KNaCdSnS4 (I-4), +1.5% shear strain between [100] and [001]; DD-RSH-CAM; calculated bandgap energy 3.8 eV
AlPt₂Nb (Fm3̄m); MS1; DOS within ~0.2 eV of EF 0.713 states/eV per atom; average Fermi velocity 4.822 10⁵ m/s
Ti2InAl (P4/mmm), +1.6% biaxial strain in the (100) plane, other dimensions held; r2SCAN+SOC; DOS within ~0.2 eV of EF 0.757 states/eV per atom; average Fermi velocity 3.355 10⁵ m/s; energy difference ΔE with respect to the unstrained lattice 7.381 meV/atom; avg. in-plane stress (+ = tension) 4.049 GPa
TiCdSO₆ (P3̄1c); OFR2; directionally averaged hole effective mass (harmonic mean) 1.554 m₀
Y2Mn2Ga2B (C2/m), +0.5% biaxial strain in the (100) plane; SOGGA; DOS within ~0.2 eV of EF 0.640 states/eV per atom
SnZrSe3Te (Pm); HSE; calculated bandgap energy 0.0 eV
C₁₁H₂₄Cl₆Ga₂Te₂ (P1̄); PET-OMat-S+D3(BJ) (machine-learned potential); volume 13 Å³/atom
Pb₄ZnS₃Se₂ (I4/mmm); HSE; calculated bandgap energy 1.5 eV